According to r2SCAN, Cu solute atom at the Σ9 (114) symmetric tilt grain boundary about the [1-10] axis in body-centred cubic W (energetically preferred interstitial position, 0.85 nm² of boundary area per solute atom) (remark: this method missed its lab check) has a segregation energy from a substitutional site in bulk W (negative if bound) of -0.96 eV.